DFT results

tetragonal Nb2Fe in P4/mmm, #123, double counting: fixed, bands: pbesol, kelvin: 600
functional: PBEsol+DMFT at 600 K with a fixed double counting, paramagnetic
paramagnetic DMFT band gap: 0.0 eV
DMFT mass enhancement: 1.79
Sommerfeld coefficient γ per formula unit from DMFT: 16.8 mJ/(mol K²)
largest screened local moment along one axis from paramagnetic DMFT: 0.89 Bohr magnetons
largest instantaneous local magnetic moment along one axis from DMFT: 1.96 Bohr magnetons